{"formula": "(0001)-oriented AlB2-type chromium diboride surface", "sg": "P6/mmm, hexagonal", "case": "terminated by half a layer of Cr over 2 B", "xc": "DFT-r2SCAN", "tensile surface stress averaged over directions [N/m]": -0.6}
{"formula": "padmaite (BiPdSe)", "case": "(110) face, terminated by Se over Pd", "xc": "DFT-r2SCAN", "work function [eV]": 5.04}
{"formula": "strontium manganese zirconium sulfide (Sr₂MnZrS₅)", "sg": "Cmc2₁, orthorhombic", "case": "(010) face, terminated by half a layer of S over MnS, from the bulk band edges", "xc": "DFT-HSE06", "ionization energy [eV]": 6.73}
{"formula": "WMo2", "sg": "Fmmm", "case": "(111) surface, ending in Mo over W", "xc": "DFT-r2SCAN", "outer atoms move out from slab middle (Mo) [Å]": -0.20}